{"compound": "Cs4TaNb3N8", "space_group": "P-4", "method": "LAK", "remark": "doubtful: it includes the strain energy of another functional's geometry", "formation energy [eV per atom]": -1.05}
{"compound": "tetragonal CuSnOS", "space_group": "P4/nmm", "method": "rev-vdW-DF2", "volume [Å³ per atom]": 19.9}
{"compound": "tetragonal WPd8 intermetallic", "space_group": "I4/mmm", "method": "DFT-r2SCAN", "volume [Å³ per atom]": 14.9}
{"compound": "Au4SnGeSb2", "space_group": "Cmmm", "method": "DFT-HSE06", "remark": "doubtful: it includes the strain energy of another functional's geometry", "energy relative to the P2/m order [meV/atom]": -3.491}
{"compound": "A15 V3Co", "system": "uniaxial ε_[110] = +3%, ε⊥ = 0", "method": "DFT-r2SCAN", "mean distance to the nearest neighbour [Å]": 2.393, "shortest distance from V to its first shell of neighbours [Å]": 2.308, "longest distance from V to its first shell of neighbours [Å]": 2.886}
{"compound": "tetragonal SrAu2Sn2 intermetallic", "space_group": "P4/nmm", "method": "DFT-HSE06", "remark": "doubtful", "density of states within about 0.2 eV of the Fermi level [states/eV per atom]": 0.372}
{"compound": "cubic ordered Zr0.75Ti0.25S2", "space_group": "P-43m", "method": "DFT-HSE06", "mean electron effective mass [electron masses]": 0.86}
{"compound": "hexagonal Hf3Pd2Al3 intermetallic", "space_group": "P-62m", "method": "LDA+SOC", "density of states within about 0.2 eV of the Fermi level [states/eV per atom]": 0.582}
{"compound": "cinnabar-type HgSe", "system": "shear strain of +2.4% between the [11-20] and [1-100] directions", "measured": "unstrained HgSe (F-43m): band gap = 0.0 eV (zero-gap material); unstrained HgSe (zinc blende, F-43m): hole mass = 0.78 m_e (single value)", "method": "HSE06+D3(BJ)", "theoretical smallest direct gap [eV]": 1.500, "hole mass (harmonic mean over directions) [m_e]": 0.829, "median energy of the optical transitions [eV]": 4.244}
{"compound": "hexagonal lutetium oxide Lu3O", "space_group": "P63/mcm", "system": "+1.6% biaxial strain parallel to (10-10)", "method": "optB86b-vdW", "theoretical band gap [eV]": 0.00}
{"compound": "monoclinic CdAl4SbAs3Se", "space_group": "Pm", "system": "+2.25% biaxial strain parallel to (100)", "method": "DFT-HSE06", "longest distance from Cd to its first shell of neighbours [Å]": 2.792, "strain normal to the (100) plane [%]": -1.303}
{"compound": "C40 CrSi2", "space_group": "P6222", "system": "uniaxial strain ∥ [11-20]: -1%", "measured": "unstrained CrSi2 (C40, P6222): a = 4.42, c = 6.35 Å; unstrained CrSi2 (P6222): density = 4.978 g/cm³ (X-ray)", "method": "DFT-HSE06", "lattice constant c [Å]": 6.290, "density [g/cm³]": 5.280, "mean distance to the nearest neighbour [Å]": 2.438, "shortest distance from Si to its first shell of neighbours [Å]": 2.436, "longest distance from Si to its first shell of neighbours [Å]": 2.522, "mean transverse strain [%]": 0.174}
{"compound": "orthorhombic Ag2CuAl5 intermetallic", "space_group": "Cmmm", "method": "PET-MAD-S 1.6 (machine-learned potential)", "formation energy [eV per atom]": -0.03}
{"compound": "TiCr2S6", "space_group": "C2/m", "system": "+1.5% uniaxial strain along [010]", "method": "r²SCAN+rVV10", "density of states within about 0.2 eV of the Fermi level [states/eV per atom]": 0.401, "spin polarisation near the Fermi level [%]": 51.49, "largest spin moment on one atom [μB]": 2.546, "energy relative to the unstrained cell [meV/atom]": 1.407, "uniaxial stress, positive in tension [GPa]": 1.728}
{"compound": "tetragonal MnFe2Pt2Ni5 intermetallic", "space_group": "P4/mmm", "method": "DFT-PBEsol", "formation energy [eV per atom]": -0.02}
{"compound": "hexagonal scandium indium selenide Sc2InSe", "space_group": "P63/mmc", "method": "PET-OMat-S (machine-learned potential)", "formation energy [eV per atom]": -0.98}
{"compound": "ZrRhAl", "space_group": "P-62m", "method": "DFT-HSE06", "volume [Å³ per atom]": 17.0}
{"compound": "orthorhombic titanium molybdenum germanide TiMoGe", "space_group": "Pnma", "system": "uniaxial strain ∥ [010]: +1%", "method": "DFT-r2SCAN", "lattice constant a [Å]": 6.762, "lattice constant b [Å]": 3.432, "lattice constant c [Å]": 8.205, "density [g/cm³]": 7.551, "mean distance to the nearest neighbour [Å]": 2.571, "shortest distance from Ge to its first shell of neighbours [Å]": 2.532}
{"compound": "monoclinic potassium thallium oxide KTlO", "space_group": "C2/m", "system": "uniaxial strain ∥ [010]: -2.4%", "method": "TASK", "hole mass (harmonic mean over directions) [m_e]": 1.705}
{"compound": "MgCu2Zn3O6", "space_group": "P31m", "method": "MACE-MPA-0 (machine-learned potential)", "shear modulus (Hill average) [GPa]": 25.35, "Young's modulus (Hill average) [GPa]": 71.16, "elastic constant C11 [GPa]": 160.8, "elastic constant C12 [GPa]": 115.0, "elastic constant C13 [GPa]": 94.76, "elastic constant C33 [GPa]": 174.6}
{"compound": "Ru2Ge", "space_group": "P63/mmc", "method": "DFT-PBEsol", "volume [Å³ per atom]": 13.7}
{"compound": "orthorhombic Bi2TeO6", "space_group": "Cmce", "system": "at 9 GPa", "method": "DD-r²SCANH", "theoretical smallest direct gap [eV]": 3.493, "median energy of the optical transitions [eV]": 9.078}
{"compound": "hexagonal iron tin sulfide Fe3SnS2", "space_group": "P63/mmc", "method": "DFT-HSE06", "remark": "doubtful: it includes the strain energy of another functional's geometry", "formation energy [eV per atom]": 0.03}
{"compound": "monoclinic Fe2Pt3Pd7 intermetallic", "space_group": "C2/m", "system": "shear strain of +5.4% between the [010] and [100] directions", "method": "MACE-MPA-0 (machine-learned potential)", "energy relative to the unstrained cell [meV/atom]": 11.53, "shear stress [GPa]": 4.526}